- orthorhombic Li2BeGe (Imm2): HSEsol computed band gap 0.6 eV
- Rb2MgMnF6 (Fm-3m), In substituting for Mg, 1 in 4: r2SCAN meta-GGA lattice constant a 8.423 Å, mean distance from the doped site to its 6 nearest neighbours 2.227 Å, change in volume per atom 5.148 %